Computed values

r2SCAN+rVV10 run on Zr2PSe2 (R-3m), (0001) slab finished: surface energy per unit area = 0.2 J/m2
r2SCAN meta-GGA run on TcTi2Si6 (C222), (131) slab finished: surface energy per unit area = 1.7 J/m2
r2SCAN meta-GGA run on Cu4YCaSi4 (P4/mmm), face: (0 0 1) finished: minimum surface energy among terminations of the (001) plane = 0.93 J/m2, work function of the most stable (001) termination = 2.61 eV
r2SCAN meta-GGA run on Ga3MgSc5 (P63/mcm), (10-10) slab (remark: on the ScMgGa side of (10−10), with the saddle 0.81 eV below the gas) finished: r²SCAN barrier height Eb for dissociative chemisorption of gaseous H2O = 0.00 eV
r2SCAN+U run on alpha-cobalt metavanadate (C2/m) finished: mass per unit volume = 4.24 g/cc, energy relative to the most stable decomposition products = -4 meV atom⁻¹
rev-vdW-DF2 run on SnGeO4 (Cmmm) finished: net spin moment = 0.0 μB/atom
HSE06+D3 run on Pd8PbSe15O40 (P1), treated as non-magnetic finished: E_form = -0.6 eV per atom
GLLB-SC run on wolframite indium tantalate finished: computed offset of the lowest direct bandgap above the fundamental bandgap with the GLLB-SC functional = 0.12 eV
the study of a molecule's splitting in DFT (RPBE, on a path from the gas that only a learned potential relaxed) run on NiCaGe2 (Cmcm), (110) slab (remark: on (110)) finished: activation barrier Ea for dissociating gaseous H2S on the surface, calculated with the RPBE functional = 0.00 eV
r2SCAN+U, scaled to measurement run on Ca3Ti2O7 (Cmc21) (remark: relaxed in a mixed state, so perhaps too high) finished: Eem(Mn²⁺) from r²SCAN+U = 2.18 eV
r2SCAN meta-GGA run on AgKS (Pnma) finished: mass per unit volume = 3.13 g/cc, energy relative to the most stable decomposition products = -20 meV atom⁻¹, cohesive energy per atom = 3.03 eV per atom
band alignment in G0W0 (on r2SCAN's bands) run on Ta3TeI3Br4 (P3m1), (0001) surface (remark: from the mean of two unlike faces) finished: G₀W₀ ionisation potential (IP) = 5.70 eV, G0W0 electron affinity of the most stable surface = 4.25 eV
HSE06 hybrid DFT run on Ga4NdLa3O12 (Pm) finished: volume per atom = 12 Å³/atom
r2SCAN meta-GGA run on 211 MAX phase AlTa2C (remark: −0.46 eV on another face) finished: r2SCAN-calculated hydrogen adsorption energy ΔE_H = -1.32 eV
r2SCAN meta-GGA run on Pt6MnSb (P4/mmm) finished: mass per unit volume = 17.71 g/cc, energy relative to the most stable decomposition products = 36 meV atom⁻¹, cohesive energy per atom = 5.34 eV per atom, total density of states (TDOS) at EF = 0.48 per eV per atom
r2SCANh run on SnZn24Hg7S32 (Cm) finished: volume per atom = 21 Å³/atom
r2SCAN+rVV10 run on Zn2Au2K (I4/mmm), (001) slab finished: vacuum work function = 2.5 eV
HSE06 hybrid DFT run on Cs2CaI4 (I4/mmm) finished: computed Eg^dir = 4.95 eV
r2SCAN meta-GGA run on Hg4SeS3 (Pmn21), (110) slab finished: ionisation energy = 5.6 eV
r2SCAN meta-GGA run on Al8FeHo2 (P4/mmm) finished: mass per unit volume = 5.10 g/cc, energy relative to the most stable decomposition products = 24 meV atom⁻¹, total density of states (TDOS) at EF = 0.28 per eV per atom
r2SCAN meta-GGA run on Ga3AlN4 (Cm) finished: G = 118 GPa, Young's modulus = 296 GPa
r2SCAN meta-GGA run on Ga2V5C3 (R-3m), dilute solid solution of germanium finished: solution energy of Ge on the C site = 4.03 eV, heat of solution of germanium on the carbon sublattice at the solubility limit = 4.03 eV, ΔV per Ge-for-C substitution = 12.7 Å^3
r2SCANh run on Ba16Te7SO40 (P-1) finished: E_form = -2.2 eV per atom
r2SCAN+rVV10 run on In3SbS2 (Pmn21) finished: net spin moment = 0.0 μB/atom
r2SCAN+rVV10 run on chalcopyrite zinc tin arsenide (I-42d) finished: E_form = -0.2 eV per atom [experiment: formation enthalpy = -58.6 kJ/mol]
r2SCAN+rVV10 run on 2H-indium arsenide finished: G = 28 GPa, Young's modulus = 72 GPa [experiment: InAs (F-43m): shear modulus = 30.5 GPa (isotropic average), Young's modulus = 74 GPa]
r2SCAN meta-GGA run on V2B3 (Cmcm), (170) slab finished: surface energy per unit area = 3.0 J/m2
r2SCAN+rVV10 run on Ta3Se4 (P63/m) finished: G = 53 GPa, Young's modulus = 132 GPa
HSE06 hybrid DFT run on Sn2Ta2O7 (Cmc21) finished: E_form = -2.2 eV per atom
r2SCAN meta-GGA run on Ni3Cu3Li4Te2O16 (C2), (100) slab finished: ionisation energy = 5.9 eV
r2SCAN meta-GGA run on BaRhSb2 (Cmcm) finished: volume per atom = 27 Å³/atom
r2SCAN meta-GGA run on Zn16Cu7Zr6 (Fm-3m), (100) slab finished: r2SCAN E_ads(NH3, molecular) = -1.08 eV